The Ni_Al defect in trigonal Al₃Ni₂ [P3̄m1] (Al site, Wyckoff position 2d) was studied in PBEsol + dilute-defect thermodynamics (remark: not checked against measurements), where its low-T effective defect formation energy, E_f^eff, for the on-stoichiometry crystal equals 2.46 eV.
The Siᵢ defect in tetragonal lanthanum disilicide (LaSi₂) [I4₁/amd] was studied in RPBE + dilute-defect thermodynamics (remark: not checked against measurements), where its low-T effective defect formation energy, E_f^eff, for the on-stoichiometry crystal equals 2.33 eV.
The Cu_Al defect in orthorhombic AlCu₃ [Pmmn] (in the setting with a < b) was studied in r²SCAN + dilute-defect thermodynamics (remark: not checked against measurements), where its low-T effective defect formation energy, E_f^eff, for the on-stoichiometry crystal equals 0.37 eV.
The Siᵢ defect in orthorhombic titanium disilicide (TiSi₂) [Cmcm] was studied in r²SCAN + dilute-defect thermodynamics (remark: not checked against measurements), where its low-T effective defect formation energy, E_f^eff, for the on-stoichiometry crystal equals 4.32 eV.
The Si_Pd defect in hexagonal palladium silicide (Pd₂Si) [P6̄2m] (Pd site, Wyckoff position 3f) was studied in PBEsol + dilute-defect thermodynamics (remark: not checked against measurements; the crystal distorts easily, so it may depend on the cell; may depend on the cell's size), where its low-T effective defect formation energy, E_f^eff, for the on-stoichiometry crystal equals 2.53 eV.
W vacancy in W5Si3 [I4/mcm] (the 4b W site) was studied in PBEsol + dilute-defect thermodynamics (remark: not checked against measurements), where its low-T effective defect formation energy, E_f^eff, for the on-stoichiometry crystal equals 0.61 eV.
Within PBEsol + dilute-defect thermodynamics, the V_Si defect in cubic rhodium silicide (RhSi) [P2₁3] (remark: not checked against measurements) is found to have a low-T effective defect formation energy, E_f^eff, for the on-stoichiometry crystal of 1.29 eV.
Within r²SCAN + dilute-defect thermodynamics, interstitial Pd in PdSi [Pnma] (remark: not checked against measurements) is found to have a low-T effective defect formation energy, E_f^eff, for the on-stoichiometry crystal of 2.20 eV.